Simulation summary

formula & space group & case & theory & remark & result \\
\hline
hexagonal Zr$_{4}$Al$_{3}$ intermetallic & P6/mmm, #191 & random vacancies on the Al sublattice, 6.2 per 100 lattice sites, or 14% of the Al sites & GGA-PBEsol & - & mass density 5.43 g/cc; volume change relative to the perfect crystal with the same number of lattice sites (uncertainty at least 0.5 percentage points) -1.4 % \\
polar orthorhombic Hf$_{0.5}$Zr$_{0.5}$O$_{2}$ (space group 29) with cation-site Ba at 6.25% and compensating O vacancies on 3.12% of the O sublattice & - & (111) film at 0% biaxial strain, one quasi-random Hf15Zr15Ba2O62 cell & r2SCAN+rVV10 & - & ρ 8.079 g/cc; effective polar-mode frequency 296 cm-1 \\
hydrogenated amorphous silicon carbonitride (SiCN:H) with 21% H & - & - & r2SCAN+rVV10 & the glass is a bond-switching model & ρ 2.51 g/cc \\
HfO$_{2}$:(Sr,Nb) in the polar Pca2₁ phase, on 3.12% and 6.25% of cation sites respectively & - & stress-free, one quasi-random Hf29Nb2SrO64 cell & r2SCAN+rVV10 & - & ρ 10.089 g/cc; effective polar-mode frequency 303 cm-1 \\
amorphous Ru$_{24}$Ta$_{36}$C$_{40}$ (a-Ru$_{24}$Ta$_{36}$C$_{40}$) & - & melt-quenched & GGA-PBEsol & some light atoms bonded to each other; one sample is partly crystalline; a learned potential made the glass & ρ 13.0 g/cc \\
wurtzite GaN with 16.7% Li and 16.7% Ta on the cation sublattice & - & stress-free, one quasi-random Ga32Li8Ta8N48 cell & r2SCAN+rVV10 & - & ρ 6.484 g/cc; effective polar phonon frequency (⊥ c) 485 cm-1; effective polar phonon frequency along the c axis 402 cm-1 \\
solid Zr(C16H29Si)(C7H7) (C16H29Si has SMILES Cc1c(C(C)C)c(C(C)C)c(C)[c-]1[Si](C)(C)C, C7H7 has SMILES C1=CC=C[CH-]C=C1) & - & molecular crystal, space group Cmce, 4 formula units per primitive cell & rev-vdW-DF2 & - & mass density 1.346 g/cc; length of the shortest crystallographic axis 13.836 Å; median(a, b, c) 14.412 Å; largest unit cell dimension 21.368 Å \\
amorphous Ru36Al24C40 & - & melt-quenched & GGA-PBEsol & some light atoms bonded to each other; not fully relaxed; a learned potential made the glass & ρ 6.68 g/cc \\
solid Os(C10H22N2)O2 (C10H22N2 has SMILES CC(C)(C)[N-]CC[N-]C(C)(C)C) & - & molecular crystal, space group Pbcn, 4 formula units per primitive cell & rev-vdW-DF2 & - & mass density 2.082 g/cc; length of the shortest crystallographic axis 6.107 Å; median(a, b, c) 12.469 Å; largest unit cell dimension 16.446 Å; lowest non-acoustic phonon frequency at the Gamma point 15 cm-1 \\
solid Al2Mg(acac)4(OiPr)4 & - & molecular crystal, space group Ccce, 2 formula units per primitive cell & rev-vdW-DF2 & - & mass density 1.250 g/cc; length of the shortest crystallographic axis 14.468 Å; median(a, b, c) 15.008 Å; largest unit cell dimension 17.396 Å \\
solid Al(C8H7F3NO2)3 (C8H7F3NO2 has SMILES Cc1nc(C=C([O-])C(F)(F)F)oc1C) & - & molecular crystal, space group Pbca, 8 formula units per primitive cell & rev-vdW-DF2 & - & mass density 1.581 g/cc; length of the shortest crystallographic axis 16.860 Å; median(a, b, c) 17.547 Å; largest unit cell dimension 18.328 Å \\
solid Fe(C9H15O2)3 (C9H15O2 has SMILES CCCCC(C(C)=O)=C(C)[O-]) & - & molecular crystal, space group P-1, 2 formula units per primitive cell, hypothetical packing copied from the Co analogue & rev-vdW-DF2 & - & mass density 1.270 g/cc \\
wz-ZnS with a cation-site Cd concentration of 8.33% & - & stress-free, one quasi-random Zn44Cd4S48 cell & r2SCAN+rVV10 & - & ρ 4.252 g/cc; effective polar phonon frequency (⊥ c) 276 cm-1; effective polar phonon frequency along the c axis 272 cm-1 \\
monoclinic (P21/c) Hf0.5Zr0.5O2 with Ga on 9.38% of the cation sites and P on 9.38% of the cation sites & - & stress-free, one quasi-random Hf13Zr13Ga3P3O64 cell & r2SCAN+rVV10 & - & ρ 7.245 g/cc; effective polar-mode frequency 343 cm-1 \\
solid La(thd)3(C7H10N2) (C7H10N2 has SMILES CN(C)c1ccncc1) & - & molecular crystal, space group P21, 2 formula units per primitive cell, hypothetical packing copied from the Sm analogue & rev-vdW-DF2 & - & mass density 1.290 g/cc; unique-axis length 18.750 Å \\
solid Fe(C5Me5)(C4H4N) (C4H4N has SMILES c1cc[n-]c1) & - & molecular crystal, space group P21/c, 4 formula units per primitive cell, an ordered model of a disordered crystal & rev-vdW-DF2 & - & mass density 1.419 g/cc; unique-axis length 13.265 Å; lowest non-acoustic phonon frequency at the Gamma point 28 cm-1 \\